Calculated properties

Crystal	Symmetry	Functional	Number of 4s electrons per gallium atom in filled states	Occupied Ga 4s band center relative to the valence band maximum [eV]	Number of 4p electrons per gallium atom in filled states	Occupied Ga 4p band center relative to the valence band maximum [eV]	Number of 5s electrons per tin atom in filled states	Occupied Sn 5s band center relative to the valence band maximum [eV]
trigonal GaSnAsO6	P-31c	r²SCAN	0.5	-5.98	0.7	-3.80	0.7	-6.93